Within HSE06, a neutral Ti vacancy ($\mathrm{V_{Ti}}$) in hexagonal ordered Hf$_{0.5}$Ti$_{0.5}$As$_{0.5}$P$_{0.5}$ [P6$_{3}$mc, hexagonal] (relative to the pure elements, supercell of 32 atoms) (remark: doubtful: it includes the strain energy of another functional's geometry) is found to have a formation enthalpy of 3.38 eV.
monoclinic ordered Hg$_{0.75}$Cd$_{0.25}$S$_{0.5}$Te$_{0.5}$ [Cm, monoclinic] was studied in AM05, where its near-Fermi-level density of states (DOS, window half-width ≈ 0.4 eV) equals 0.095 states/eV per atom.
Within GGA-PBEsol, tetragonal Sr$_{4}$CaCdN$_{2}$Bi$_{2}$ [P4/mmm, tetragonal] is found to have an elastic stiffness c44 of 43.80 GPa, a Poisson's ratio (Voigt–Reuss–Hill average) of 0.199, a longitudinal wave speed c$_{L}$ in a polycrystal of 4.136 km s⁻¹, a transverse sound velocity v$_{t}$ of the polycrystalline aggregate of 2.535 km s⁻¹ and a Debye temperature from elastic wave velocities of 283.3 K.
Within WC, the (001) surface plane of monoclinic Y$_{3}$Se$_{2}$S$_{2}$ [C2/m, monoclinic] (20.4 Å thick film) (remark: doubtful: it includes the strain energy of another functional's geometry) is found to have a surface energy of 0.52 J m-2.